| Compound | Theory | Remark | Distance to the nearest N atom (at its lowest site) [Å] | Height above the clean surface's outermost atom (at its lowest site) [Å] | Bader charge (at its lowest site) [e] | Magnitude of its Hirshfeld spin moment (at its lowest site) [μB] |
|---|---|---|---|---|---|---|
| single germanium adatom on a bare ZrN(100) surface | r2SCAN+rVV10 | the program warned about an electronic state | 1.99 | 1.76 | -0.60 | 0.00 |
| single Al adatom on monolayer h-BN under 3% of biaxial tension | r2SCAN+rVV10 | - | 2.40 | 2.45 | 0.29 | 0.57 |